formula & symmetry & system & experimental value & functional & remark & result \\
\hline
intermetallic HfZr$_{4}$In & Cmmm & - & - & r²SCAN & - & ΔH$_{f}$ -0.15 eV atom⁻¹ \\
titanium iron telluride Ti$_{3}$FeTe$_{6}$ & R-3 & - & - & PET-OMat-S (machine-learned potential) & - & K$_{0}$ 46 GPa \\
C2I4O2Pt2 & C2/c & +1.6% biaxial strain in the (010) plane & - & rev-vdW-DF2 & doubtful & CBM effective mass 2.24 m_e \\
K2TaBr6 & Fm-3m & - & - & LDA & - & electronic DOS in a window of about ±0.2 eV centered on the Fermi energy 0.924 states/eV per atom \\
reidite (ZrSiO$_{4}$) & I4$_{1}$/a & - & ZrSiO4 (phase not stated): formation enthalpy = -2033.4 kJ/mol (298 K) & SevenNet-l3i5 (machine-learned potential) & - & ΔH$_{f}$ -3.02 eV atom⁻¹ \\
HfZr$_{3}$Se$_{6}$Te$_{2}$ & P3m1 & - & - & r²SCAN+D3(BJ) & - & electronic DOS in a window of about ±0.4 eV centered on the Fermi energy 0.183 states/eV per atom \\
hafnium titanium vanadium nitride HfTi$_{2}$V$_{2}$N$_{5}$ & R3m & - & - & r²SCAN & - & electronic DOS in a window of about ±0.2 eV centered on the Fermi energy 0.491 states/eV per atom \\
barium ruthenium cadmium nitride Ba$_{2}$RuCdN & P4/mmm & on the lattice of Ba2RuZnN & - & r²SCAN & - & ⟨d$_{NN}$⟩ 2.602 angstrom; average Cd-site bond length (22 nearest neighbors) 3.973 angstrom \\
intermetallic ScPd$_{2}$Ga$_{4}$ & R-3m & +2% uniaxial strain along [11-20] & - & r²SCAN & - & c lattice constant 21.32 angstrom; crystallographic density D$_{x}$ 7.597 g/cm3; ⟨d$_{NN}$⟩ 2.583 angstrom; minimum first-shell distance around Ga 2.544 angstrom; longest Ga bond length in the first coordination shell 3.014 angstrom; mean transverse strain ε$_{trans}$ -0.673 % \\
CsNa$_{2}$TaTeSe$_{3}$ & Cm & - & - & SevenNet-0+D3(BJ) (machine-learned potential) & doubtful: it relaxed to a cell whose proportions differ from the given one's by over 8%; without LO-TO splitting & highest phonon wavenumber at q = 0 (without LO–TO splitting) 270 cm^-1 \\
C$_{6}$Br$_{3}$F$_{3}$ & C2/c & - & - & r²SCAN+D3(BJ) & - & V/N 16.8 Å^3/atom \\
hafnium tantalum fluoride HfTaF$_{6}$ & Fm-3m & on the lattice of HfVF6 & - & LDA & doubtful: a missing or small moment may come from starting with too little spin, or none & electronic DOS in a window of about ±0.2 eV centered on the Fermi energy 0.954 states/eV per atom \\
LaLiIn5 & P4/mmm & - & - & GGA-PBEsol & - & V/N 24.5 Å^3/atom \\
barium bismuth oxide BaBi$_{2}$O$_{4}$ & R-3m & - & - & r²SCAN+D4 & - & hole effective mass (harmonic mean over directions) 1.244 m_e \\
YCu3P2 & P-3m1 & - & - & r²SCAN & - & lattice constant a 3.953 angstrom; c lattice constant 6.598 angstrom; crystallographic density D$_{x}$ 6.350 g/cm3; ⟨d$_{NN}$⟩ 2.456 angstrom \\
BaErP$_{2}$O$_{8}$ & P-3m1 & - & - & r²SCAN & - & net magnetic moment μ 0.33 μB per atom \\